DFT results

Calculations on Pt$_5$Ag(110) surface [P4/mmm] (thickness t = 7.8 Å) with MS-PBEl yield a work function φ of 5.36 eV.
Calculations on a (010) film of CaMgO2 (about 9 Å thick, with Cu for the outermost Mg) with HSE06 yield a total magnetic moment per atom of 0.12 Bohr magnetons per atom.
Calculations on IrAl$_2$(10$\bar{1}$0) surface [P$\bar{6}$2m] (thickness t = 6.1 Å) with HISS (remark: doubtful) yield a DOS within ~0.2 eV of E$_F$ of 0.336 states/eV per atom.
With PBEsol, we obtain for Ti$_2$Ta$_4$Nb(010) surface [P$\bar{1}$] (thickness t = 6.1 Å) a DOS within ~0.2 eV of E$_F$ of 1.421 states/eV per atom.